DFT results

At the r2SCAN meta-GGA level, the (100) surface of TaW7 [Im-3m] (ending in half a plane of W over TaW3) shows a surface energy per unit area of 4.16 J m⁻².